Calculated properties

formula & theory & log₁₀(k$_1$/s⁻¹), forward step, per site with θ = 1 for each adsorbed reactant, T = 200 °C & log₁₀(k$_1$/s⁻¹), forward step, per site with θ = 1 for each adsorbed reactant, T = 300 °C & log₁₀(k$_1$/s⁻¹), forward step, per site with θ = 1 for each adsorbed reactant, T = 400 °C & log10(k$_{rev}$/s⁻¹) at 300 °C, per site at unit coverages \\
\hline
reaction of adsorbed cyclo[CCH(O)CH$_2$CH$_2$CHCHCH$_2$CH$_2$] with adsorbed O to adsorbed cyclo[CCH(O)CH$_2$CH$_2$CCHCH$_2$CH$_2$] and OH on Rh(100) & harmonic transition-state theory on RPBE//rev-vdW-DF2 & 1.1 & 3.1 & 4.6 & 0.6 \\